Formula & Case & Method & Remark & Result \\
\hline
Hf(NH2)(HF)F on Hf/N-terminated HfN(100) & - & rev-vdW-DF2 & the program warned about an electronic state; some starts fell apart, so it may be short-lived & nearest-neighbour Hf_ads–N_surf distance 2.07 angstrom; d_min(Hf_ads-Hf_surf) 3.12 angstrom; nearest-neighbour F_ads–Hf_surf distance 2.29 angstrom; nearest-neighbour N_ads–Hf_surf distance 2.33 angstrom; maximum Hf-F bond length within the adsorbate 2.39 angstrom; d(F–H) in the adsorbate 0.97 angstrom \\
HfCl4 adsorbed on TiN(111), with a full layer of NH in the places of the next N & coverage 1.08 per nm², intact & vdW-DF2 & an idealized termination & shortest interfacial Hf-N bond, adsorbate Hf to substrate N 2.37 angstrom \\